{"compound": "MnFe7", "space_group": "P2/m", "system": "+1% biaxial strain in the (001) plane", "method": "MEAM (force field)", "volume [Å³ per atom]": 11.9}